First-principles data

Formula	Symmetry	Case	Functional	Remark	Result
MoTaAsP	Imm2	+1.5% [100] uniaxial strain	DFT (LDA)	-	density of states within about 0.2 eV of the Fermi level 0.403 states/eV per atom; mean Fermi velocity 4.591 10⁵ m/s
Cu$_2$Ag$_2$Ir$_3$	I4mm	-	DFT (LDA)	-	density of states within about 0.2 eV of the Fermi level 0.737 states/eV per atom
Hf$_3$SiC	Cmcm	(001) plane strained biaxially by -2.4%	mTASK	-	density of states within about 0.2 eV of the Fermi level 0.441 states/eV per atom
Sn$_2$Au$_3$Ni$_3$	Pm	-	DFT (LDA)	-	density of states within about 0.2 eV of the Fermi level 0.530 states/eV per atom
IrPt4Al5	P4/mmm	on the lattice of IrCo4Al5	vdW-DF3-opt1	-	density of states within about 0.2 eV of the Fermi level 0.318 states/eV per atom
Fe$_4$YBaP$_4$	P4/mmm	P = 3 GPa	r2SCAN+rVV10	-	density of states within about 0.2 eV of the Fermi level 0.550 states/eV per atom
Ga$_4$NAs$_2$P	R3m	-	revTPSS	-	density of states within about 0.2 eV of the Fermi level 0.062 states/eV per atom
Ag$_3$Ni	P6$_3$/mmc	-	HSEsol	-	density of states within about 0.2 eV of the Fermi level 0.290 states/eV per atom
Ga$_2$In$_2$AsSb$_3$	R$\bar{3}$m	uniaxial [0001] strain of -2.25%, laterally clamped	DFT (r2SCAN)	doubtful	density of states within about 0.2 eV of the Fermi level 0.550 states/eV per atom
Ir$_2$FeW	P4/mmm	constrained to the NbFeIr$_2$ lattice	mTASK	-	density of states within about 0.2 eV of the Fermi level 0.401 states/eV per atom; mean Fermi velocity 5.494 10⁵ m/s; spin polarisation near the Fermi level -30.32 %; largest spin moment on one atom 2.959 μB
CuPdLa$_2$	P4/mmm	-	DFT (LDA)	-	density of states within about 0.2 eV of the Fermi level 1.026 states/eV per atom; mean Fermi velocity 3.834 10⁵ m/s
Al$_4$N$_2$PAs	Cm	-	WC	-	density of states within about 0.2 eV of the Fermi level 0.082 states/eV per atom
Cu$_3$Co$_2$Mo$_3$	R32	-	vdW-DF-cx	-	density of states within about 0.2 eV of the Fermi level 0.998 states/eV per atom
MgZn$_2$La$_4$	R$\bar{3}$m	constrained to the La$_4$Zn$_2$Al lattice	r2SCAN+SOC	-	density of states within about 0.2 eV of the Fermi level 1.060 states/eV per atom
RhIrSi$_2$	P2$_1$/m	(010) plane strained biaxially by +1%	WC	doubtful: the average over energy may be far from the value at the Fermi level itself, and can even change the other way	density of states within about 0.2 eV of the Fermi level 0.322 states/eV per atom
HgPt$_6$Fe	P4/mmm	-	vdW-DF-C09	-	density of states within about 0.2 eV of the Fermi level 0.821 states/eV per atom; spin polarisation near the Fermi level -4.15 %; largest spin moment on one atom 3.155 μB
Ga$_2$Ti$_6$N	Fm$\bar{3}$m	-	optB88-vdW	-	density of states within about 0.2 eV of the Fermi level 1.352 states/eV per atom
Hf2FeCo2	Immm	-	DFT (r2SCAN)	-	density of states within about 0.2 eV of the Fermi level 0.810 states/eV per atom; spin polarisation near the Fermi level -14.53 %; largest spin moment on one atom 2.536 μB
GeSn$_6$C	R3m	P = 8 GPa	SCAN	-	density of states within about 0.2 eV of the Fermi level 0.303 states/eV per atom
Ni$_3$CoGe$_2$Si$_2$	Pm	-	DFT (LDA)	-	density of states within about 0.2 eV of the Fermi level 0.310 states/eV per atom
NiRu$_2$FeLa$_2$	C2/m	-	optPBE-vdW	-	density of states within about 0.2 eV of the Fermi level 1.024 states/eV per atom; spin polarisation near the Fermi level -22.33 %; largest spin moment on one atom 2.421 μB
NiIr$_2$	P$\bar{3}$m1	(11$\bar{2}$0)-plane biaxial strain: +1.5%, cell clamped out of plane	N12	-	density of states within about 0.2 eV of the Fermi level 1.368 states/eV per atom; mean Fermi velocity 3.752 10⁵ m/s; energy relative to the unstrained cell 12.42 meV/atom; mean in-plane stress, positive in tension 10.02 GPa
Co$_2$C (dicobalt carbide)	Pnnm	-1.5% [100] uniaxial strain	r2SCAN-L	doubtful: the average over energy may be far from the value at the Fermi level itself, and can even change the other way	density of states within about 0.2 eV of the Fermi level 0.909 states/eV per atom
IrCo2RuSi4	Pmmm	at 15 GPa	hybrid DFT (HSE06)	-	density of states within about 0.2 eV of the Fermi level 0.193 states/eV per atom